First-principles data

SrHgSeS (space group Cm) was studied in r2SCANh, where its magnetic moment equals 0.0 μ_B/atom.
Within r2SCAN+D4, trigonal LiAlTe₂ (space group #156) is found to have a magnetic moment of 0.0 μ_B/atom.
orthorhombic Bi₂TeO₆ (space group #64) was studied in HSE06, where its magnetic moment equals 0.0 μ_B/atom.
Within r2SCAN+rVV10, cubic SrOsHgH₆ (space group #216) is found to have a magnetic moment of 0.0 μ_B/atom.
Within r2SCAN, zinc-blende AgBr is found to have a magnetic moment of 0.0 μ_B/atom.
Within r2SCAN, K2Zn2SbP (space group Pmm2) is found to have a magnetic moment of 0.0 μ_B/atom.
tetragonal Cs₂HgPdBr₆ (space group #139) was studied in rev-vdW-DF2, where its magnetic moment equals 0.0 μ_B/atom.
Within r2SCAN+D4, hexagonal As₂Kr (space group #194) is found to have a magnetic moment of 0.0 μ_B/atom.
Within r2SCAN, tetragonal BaSr₂Ti₂O₇ (space group #139) is found to have a magnetic moment of 0.0 μ_B/atom.
Within r2SCAN, hexagonal BaGaO(BO₃) (space group #174) is found to have a magnetic moment of 0.0 μ_B/atom.
Within r2SCAN+rVV10, orthorhombic Na₂LiP (space group #63) is found to have a magnetic moment of 0.0 μ_B/atom.
tetragonal LiInTe₂ (space group #115) was studied in r2SCAN+rVV10, where its magnetic moment equals 0.0 μ_B/atom.
orthorhombic K₂ZnCl₄ (space group #62) was studied in r2SCAN+rVV10, where its magnetic moment equals 0.0 μ_B/atom.
orthorhombic SrCdSiS₄ (space group #40) was studied in r2SCAN, where its magnetic moment equals 0.0 μ_B/atom.
rhombohedral Ca₃Ta₄O₁₂F₂ (space group #166) was studied in HSE06, where its magnetic moment equals 0.0 μ_B/atom.
Ti2Ni-type Hf₂Rh was studied in r2SCAN, where its magnetic moment equals 0.0 μ_B/atom.